First-principles data

At the r2SCAN+U level, triclinic CrAl₃Ca₄SiBO₁₄ in P1 shows a mean Bader charge (Ca) of 1.64 e, a mean Bader charge (Al) of 2.56 e, a mean Bader charge (Cr) of 1.97 e, a mean Bader charge (Si) of 3.31 e, a mean Bader charge (B) of 2.42 e and a mean Bader charge (O) of -1.57 e.
At the r²SCAN level, monoclinic CdHF₁₃As₂ in P2₁/c shows a mean Bader charge (Cd) of 1.62 e, a mean Bader charge (As) of 3.27 e, a mean Bader charge (H) of 0.76 e and a mean Bader charge (F) of -0.69 e.
According to r2SCAN+U, TlSr2Cu2AmO7 in Pmm2 has a mean Bader charge (Tl) of 1.36 e, a mean Bader charge (Sr) of 1.62 e, a mean Bader charge (Cu) of 1.09 e, a mean Bader charge (Am) of 2.08 e and a mean Bader charge (O) of -1.26 e.
At the r²SCAN level, orthorhombic FeOTe in Cmmm shows a mean Bader charge (Fe) of 1.42 e, a mean Bader charge (O) of -1.29 e and a mean Bader charge (Te) of -0.14 e.
At the r2SCAN+U level, orthorhombic NiSeO₃ in Pnma shows a mean Bader charge (Ni) of 1.37 e, a mean Bader charge (Se) of 2.08 e and a mean Bader charge (O) of -1.15 e.
At the r2SCAN+rVV10 level, monoclinic ordered AuInSe₁.₅S₀.₅ in C2 shows a mean Bader charge (Au) of 0.04 e, a mean Bader charge (In) of 1.17 e, a mean Bader charge (Se) of -0.57 e and a mean Bader charge (S) of -0.69 e.
According to r2SCAN+rVV10, trigonal Ga₂AgCsCl₈ in P3̄ has a mean Bader charge (Cs) of 0.89 e, a mean Bader charge (Ag) of 0.65 e, a mean Bader charge (Ga) of 1.64 e and a mean Bader charge (Cl) of -0.60 e.
According to r2SCAN+U, monoclinic LiMnSO₅H in P2₁/c has a mean Bader charge (Li) of 0.91 e, a mean Bader charge (Mn) of 1.59 e, a mean Bader charge (H) of 0.60 e, a mean Bader charge (S) of 4.09 e and a mean Bader charge (O) of -1.44 e.
According to r2SCAN+U, monoclinic ordered K₀.₅Li₀.₅PuCl₄ in P2/m has a mean Bader charge (K) of 0.86 e, a mean Bader charge (Li) of 0.93 e, a mean Bader charge (Pu) of 2.08 e and a mean Bader charge (Cl) of -0.74 e.
According to r²SCAN, orthorhombic FeVAs₂ in Pmc2₁ has a mean Bader charge (V) of 1.14 e, a mean Bader charge (Fe) of 0.59 e and a mean Bader charge (As) of -0.86 e.
At the r²SCAN level, Y4NiZn in F-43m shows a mean Bader charge (Y) of 1.09 e, a mean Bader charge (Ni) of -2.44 e and a mean Bader charge (Zn) of -1.53 e.
At the r²SCAN level, marcasite-type CoSb₂ shows a mean Bader charge (Co) of -0.21 e and a mean Bader charge (Sb) of 0.10 e.
According to r2SCAN+U, MnSnMoO6 in P42nm has a mean Bader charge (Mn) of 1.89 e, a mean Bader charge (Sn) of 2.61 e, a mean Bader charge (Mo) of 2.72 e and a mean Bader charge (O) of -1.20 e.
At the r2SCAN+rVV10 level, orthorhombic CdRb₂Br₃Cl in Immm shows a mean Bader charge (Rb) of 0.87 e, a mean Bader charge (Cd) of 1.13 e, a mean Bader charge (Br) of -0.71 e and a mean Bader charge (Cl) of -0.73 e.
At the r²SCAN level, rhombohedral Sn₂Zn₂Mg₂La in R3̄m shows a mean Bader charge (La) of 1.36 e, a mean Bader charge (Mg) of 1.49 e, a mean Bader charge (Zn) of -0.60 e and a mean Bader charge (Sn) of -1.57 e.
According to r2SCAN+rVV10, orthorhombic SnO in Pmn2₁ has a mean Bader charge (Sn) of 1.32 e and a mean Bader charge (O) of -1.32 e.
According to r²SCAN, orthorhombic Sc₃SbO₇ in Cmcm has a mean Bader charge (Sc) of 2.14 e, a mean Bader charge (Sb) of 3.12 e and a mean Bader charge (O) of -1.36 e.
At the r²SCAN level, monoclinic Mo₃Tm₂Si₄ in P2₁/c shows a mean Bader charge (Tm) of 1.49 e, a mean Bader charge (Mo) of 0.18 e and a mean Bader charge (Si) of -0.88 e.
According to r²SCAN, monoclinic ZnPt₈Pd₂ in C2/m has a mean Bader charge (Pd) of 0.13 e, a mean Bader charge (Pt) of -0.13 e and a mean Bader charge (Zn) of 0.81 e.
According to r2SCAN+U, monoclinic PuIn₂CsCl₆ in C2 has a mean Bader charge (Cs) of 0.89 e, a mean Bader charge (In) of 0.77 e, a mean Bader charge (Pu) of 2.06 e and a mean Bader charge (Cl) of -0.75 e.
According to r²SCAN, tetragonal Ir₄NiTi₅ in P4/mmm has a mean Bader charge (Ti) of 1.50 e, a mean Bader charge (Ni) of -1.24 e and a mean Bader charge (Ir) of -1.57 e.
According to r²SCAN, orthorhombic ZnPd₁₄As in Amm2 has a mean Bader charge (Pd) of -0.06 e, a mean Bader charge (Zn) of 0.60 e and a mean Bader charge (As) of 0.22 e.
According to r²SCAN, CrRh3Ga2 in P-3m1 has a mean Bader charge (Cr) of 0.97 e, a mean Bader charge (Rh) of -0.71 e and a mean Bader charge (Ga) of 0.58 e.
According to r²SCAN, tetragonal Cu₂YCa in P4/mmm has a mean Bader charge (Ca) of 1.29 e, a mean Bader charge (Y) of 1.50 e and a mean Bader charge (Cu) of -1.40 e.